Q: What does LDA give for the (100) surface of Pb5Se3Te2 (C2/m) (6.4 Å film) (remark: doubtful: it includes the strain energy of another functional's geometry)?
A: The γ_surf is 0.55 J/m^2.

Task: estimate the RPBE result for the (010) surface of WMo (Cmmm) (4.4 Å film) (remark: doubtful: it includes the strain energy of another functional's geometry).
Answer: γ_surf 2.76 J/m^2

Q: What does WC give for the (110) facet of C2NbTi (P4/mmm) (4.4 Å film) (remark: doubtful: it includes the strain energy of another functional's geometry)?
A: The γ_surf is 1.91 J/m^2.

Q: What does PBEsol give for the (001) facet of tetragonal scheelite bismuth vanadium tetraoxide (I4_1/a) (5.8 Å film)?
A: The γ_surf is 0.35 J/m^2.